First-principles data

gaseous Co(CO)2(NO)(OH2)⁻, doublet, in loosely held pieces, anion of: aquadicarbonyl(nitrosyl)cobalt by ωB97X-D3(BJ) → minimum internuclear distance r_min(Co–C) 1.758 angstrom, d(Co–N) 1.708 angstrom
gaseous CoCp(CO)(N2), name: carbonyl(cyclopentadienyl)(dinitrogen)cobalt by ωB97X-D3(BJ) (remark: a ground state's spin is unsure) → min. Co-C distance (centre to ligand) 1.755 angstrom, largest Co–C separation between centre and ligand 2.115 angstrom, r(Co-N) (center to ligand) 1.817 angstrom, θ(C-Co-Cp) 132 deg, C–Co–N angle 96 deg, angle subtended at Co by the cyclopentadienyl ring centre and the N atom 132 deg